{"formula": "amorphous HfO₂ surface bearing 6.7 OH groups per nm²", "case": "reaction O-H* + Hf(MeCp)2Me2 → O-Hf(MeCp)Me2* + MeCpH (Hf(MeCp)2Me2 = dimethylbis(methylcyclopentadienyl)hafnium) at a full inhibitor layer of bis(dimethylamino)dimethylsilane (bound by SiMe2(NMe2)2 + H* → SiC4H12N* + C2H7N; 1.7 per nm²), cell footprint 1.19 nm², gas pressure set to 10 Pa", "xc": "transition-state theory on optB88-vdW//r2SCAN+rVV10", "remark": "not checked against measurements; a higher saddle may lie on the way; a surface atom is drawn up, over an unknown barrier; an unconfirmed saddle; crowded by its periodic images; one patch of a glass that a learned potential made; with estimated vibrations", "log10 of the rate constant of the reaction from the adsorbed state in s⁻¹ (250 °C)": -16.7}
{"formula": "amorphous SiO2 with 4.1 OH per nm²", "case": "reaction MoOF4 → MoOF3* + F* (opening one of the surface's Si-O bonds), 1.45 nm² cell, gas at 10 Pa", "xc": "transition-state theory on ωB97M-V//r2SCAN+rVV10", "remark": "r2SCAN+rVV10 missed its lab check on sticking probabilities; one patch of a glass that a learned potential made; the slab has a lower form; with estimated vibrations", "log10 of the rate constant of the reaction from the adsorbed state in s⁻¹ (250 °C)": 5.5}
{"formula": "bare Ru(0001)", "case": "reaction SiMe3(NHSiMe3) → hmds* + H* (by N-H scission; SiMe3(NHSiMe3) = hexamethyldisilazane), 1.01 nm² cell, gas at 10 Pa", "xc": "transition-state theory on rev-vdW-DF2//r2SCAN+rVV10", "remark": "this method missed its lab check on sticking probabilities; with estimated vibrations", "log10 of the rate constant of the reaction from the adsorbed state in s⁻¹ (250 °C)": 1.7}
{"formula": "amorphous Al2O3 with 7.2 OH per nm², carrying the product of Mo(cht)(CO)3 → Mo(cht)(CO)2* + CO", "case": "reaction Mo(cht)(CO)2* + H2 → Mo(cht)(CO)(H2)* + CO, cell footprint 1.11 nm², gas pressure set to 10 Pa", "xc": "transition-state theory on optB88-vdW//r2SCAN+rVV10", "remark": "not checked against measurements; one patch of a glass that a learned potential made; the ligand could probably leave far faster unaided; the slab has a lower form", "log10 of the rate constant of the reaction from the adsorbed state in s⁻¹ (250 °C)": -4.2}
{"formula": "a-Si₃N₄ with 4.3 NH₂/nm² and 4.3 NH/nm²", "case": "reaction [C5H7O2]* + Hf(OtBu)4 → OtBu* + [C5H7O2]Hf(OtBu)3 (Hf(OtBu)4 = tetrakis(tert-butoxo)hafnium) at a full inhibitor layer of acetylacetone (enol) (bound by Hacac + NH2* → C5H7O2* + NH3; 3.4 per nm²), less one molecule per cell,, cell footprint 1.16 nm², gas pressure set to 10 Pa", "xc": "transition-state theory on rev-vdW-DF2//r2SCAN+rVV10", "remark": "not checked against measurements; crowded by its periodic images; from a constrained structure, not a true saddle; its edge-sharing tetrahedra may be unusually reactive; one patch of a glass that a learned potential made; the slab has a lower form; with estimated vibrations", "log10 of the rate constant of the reaction from the adsorbed state in s⁻¹ (250 °C)": -35.3}
{"formula": "clean W(110) surface", "case": "reaction HfCp(NMe2)3 → Hf(C5H5)(NMe2)2* + NMe2* (HfCp(NMe2)3 = (cyclopentadienyl)tris(dimethylamido)hafnium) at a full inhibitor layer of HCOOH (bound by HCOOH → CHO2* + ½ H2; 7.4 per nm²), less one molecule per cell,, cell footprint 1.48 nm², gas pressure set to 10 Pa", "xc": "transition-state theory on optB88-vdW//r2SCAN+rVV10", "remark": "not checked against measurements; from a constrained structure, not a true saddle; the inhibitors move aside, over an unknown barrier; with estimated vibrations", "log10 of the rate constant of the reaction from the adsorbed state in s⁻¹ (250 °C)": -28.0}